{"compound": "Cu1 Ge3 Ni1 O8", "space_group": "Cm, no. 8", "system": "-0.75% (100) biaxial strain", "method": "r²SCAN", "remark": "without LO-TO splitting", "highest Γ-point phonon frequency [cm⁻¹]": 754}
{"compound": "O5 S1 W2", "space_group": "P4mm, no. 99", "system": "+1.5% (110) biaxial strain, out-of-plane dimension fixed", "method": "PBE0", "remark": "without LO-TO splitting", "highest Γ-point phonon frequency [cm⁻¹]": 1080}
{"compound": "SrCdAsI", "space_group": "R-3m", "system": "+2% biaxial strain in the (0001) plane", "method": "PET-OMat-S+D3(BJ) (machine-learned potential)", "remark": "without LO-TO splitting", "highest Γ-point phonon frequency [cm⁻¹]": 172}
{"compound": "BaAlGaSe4", "space_group": "Ama2", "system": "+3% uniaxial strain along [001]", "method": "GGA-PBEsol", "remark": "without LO-TO splitting", "highest Γ-point phonon frequency [cm⁻¹]": 374}
{"compound": "Ac1 Na1 Se2 Sr2 Te2", "space_group": "P2/m, no. 10", "method": "GGA-PBEsol", "remark": "without LO-TO splitting", "highest Γ-point phonon frequency [cm⁻¹]": 176}
{"compound": "As1 Ba1 Na1", "space_group": "P6̄m2, no. 187", "method": "DFT-LDA", "remark": "without LO-TO splitting", "highest Γ-point phonon frequency [cm⁻¹]": 243}
{"compound": "Al2WO6", "space_group": "P-31m", "system": "at 5 GPa", "method": "r²SCAN", "remark": "without LO-TO splitting", "highest Γ-point phonon frequency [cm⁻¹]": 900}
{"compound": "Ba2 Cd1 H6", "space_group": "P3̄m1, no. 164", "method": "r²SCAN", "remark": "without LO-TO splitting", "highest Γ-point phonon frequency [cm⁻¹]": 1204}
{"compound": "Ta2Mo2CN", "space_group": "P-3m1", "method": "GGA-PBEsol", "remark": "without LO-TO splitting", "highest Γ-point phonon frequency [cm⁻¹]": 686}
{"compound": "Ag1 N2 P1", "space_group": "I4̄2d, no. 122", "method": "BLYP", "remark": "without LO-TO splitting", "highest Γ-point phonon frequency [cm⁻¹]": 981}
{"compound": "Sc4PdNi2Cu", "space_group": "R-3m", "system": "+4.5% shear strain between [0001] and [1-100]", "method": "r²SCAN", "remark": "without LO-TO splitting", "highest Γ-point phonon frequency [cm⁻¹]": 274}
{"compound": "Al2 B1 In3 Sb6", "space_group": "Pmm2, no. 25", "method": "GGA-PBEsol", "remark": "without LO-TO splitting", "highest Γ-point phonon frequency [cm⁻¹]": 512}
{"compound": "As1 Ca1 La1 S1", "space_group": "R3m, no. 160", "method": "r²SCAN", "remark": "without LO-TO splitting", "highest Γ-point phonon frequency [cm⁻¹]": 219}
{"compound": "Au1 Bi3 Ni1", "space_group": "P2₁/m, no. 11", "system": "under +4.5% shear between [010] and [001]", "method": "r²SCAN", "remark": "without LO-TO splitting", "highest Γ-point phonon frequency [cm⁻¹]": 205}
{"compound": "CuPt-ordered GaAlAs₂", "system": "at 1.5 gigapascals", "method": "r²SCAN", "remark": "without LO-TO splitting", "highest Γ-point phonon frequency [cm⁻¹]": 372}
{"compound": "La2 Mn2 O3 Te2", "space_group": "I4/mmm, no. 139", "system": "in the unit cell of La₂Mn₂O₃Se₂", "method": "r²SCAN", "remark": "without LO-TO splitting", "highest Γ-point phonon frequency [cm⁻¹]": 454}